## adsorbate-free Cu (111) facet, W atom (in Cl4W; bonded to 4 Cl, and to 4 Cu of the surface) of the adsorbed product of the step WCl5 → WCl4* + Cl*, at a coverage of 1.14/nm²
r²SCAN+rVV10 results
remark: may be in another magnetic state; the product may have lower forms
min. W-Cl bond distance: 2.37 Å
maximum bond distance r_max(W–Cl): 2.41 Å
shortest W–Cu_surf bond distance: 2.31 Å
longest W–Cu bond length to the surface: 3.21 Å
vertical distance above the highest heavy atom of the adsorbate-free surface: 2.0 Å